Calculated properties

When the reaction O-Zr(C5H5)(NMe2)2* + H2 → O-ZrH(C5H5)(NMe2)* + HNMe2 (co-reactant's ligand exchange; following O-H* + ZrCp(NMe2)3 → O-Zr(C5H5)(NMe2)2* + HNMe2; the grafted Zr is bonded to one O of the surface) on α-cristobalite SiO2(101) surface with 4.9 single silanol groups/nm² (1.63 nm² cell) is calculated with rev-vdW-DF2//r²SCAN+rVV10 (remark: not checked against measurements), the adsorption energy before reaction (negative if bound) is -0.09 eV and the reaction energy (from the separated reactants to the separated products, at the best site found) is 1.02 eV.
We ran HSE06 band edges on the r²SCAN+rVV10 line-up on a shorted capacitor of wurtzite Al0.67Sc0.33N (0001) between Pt(111) electrodes (8 cation planes thick, ordered alloy with zigzag chains of the rarer cation, fcc Pt strained to fit the film, abrupt single-domain model, with Al in place of the metal of the electrode's first plane at its top interface, polarized away from the top interface) (remark: this method missed its lab check; an electrode reconstructed) and found that its electron barrier (interface that the polarization points away from) is 2.50 eV, its electron barrier (interface that the polarization points toward) is 2.53 eV, its hole barrier (interface that the polarization points away from) is 1.74 eV and its hole barrier (interface that the polarization points toward) is 1.71 eV.
When the reaction Ru(cymene)(tmm)* → Ru(cymene)* + tmm* on Ru(0001) precovered with 7.5 CO per nm² (1.59 nm² cell, cymene: p-cymene, tmm: trimethylenemethane) is calculated with harmonic transition-state theory on r²SCAN+rVV10//rev-vdW-DF2 (remark: the same calculation in rev-vdW-DF2 missed its lab check on clean surfaces' barriers; the path may rise further; only an estimate, as no saddle converged; may be too fast, as any rise to the separated fragments isn't counted), the log10 of the forward rate constant in s⁻¹ (200 °C) is 3.7, the log10 of the forward rate constant in s⁻¹ (300 °C) is 5.1 and the log10 of the forward rate constant in s⁻¹ (400 °C) is 6.1.
We ran HSE06 on r²SCAN geometries on Si-site P impurity at the basal 90° Shockley partial dislocation with C core in hexagonal SiC in P63mc (4H polytype, Burgers vector 1/3⟨1-100⟩, line along ⟨11-20⟩, glide plane (0001), core structure: glide set, with the single-period reconstruction, one defect per 12.3 Å of line) (remark: the same calculation in r2SCAN missed its lab check in Si; the clean core has a lower form, which was corrected for) and found that its binding energy to the dislocation (positive if they attract, charge +1) is 0.32 eV.